ZnBaSe2 (P42/m) was studied in HSE06, where its mean atomic volume equals 35.8 Å3/atom.
Within SevenNet-l3i5 (machine-learned potential), AlGa2Mn3 (Cmmm) is found to have a mean atomic volume of 13.4 Å3/atom.
La2LuScO6 (P-6m2) was studied in PBEsol, where its mean atomic volume equals 15.3 Å3/atom.
ZrScS3 (P-6c2) was studied in r2SCAN, where its mean atomic volume equals 21.9 Å3/atom.
Sn3PbSi2 (I-4m2) was studied in PBEsol (remark: doubtful: it relaxed to a cell whose proportions differ from the given one's by over 8%), where its mean atomic volume equals 30.3 Å3/atom.
Within PET-OMAD-S (machine-learned potential), Mg3S2Se (Immm) is found to have a mean atomic volume of 18.3 Å3/atom.
Within LDA, Mo2SeS3 (Pm) is found to have a mean atomic volume of 17.5 Å3/atom.
Within SevenNet-l3i5 (machine-learned potential), Pd2LuSi (Pnma) is found to have a mean atomic volume of 17.2 Å3/atom.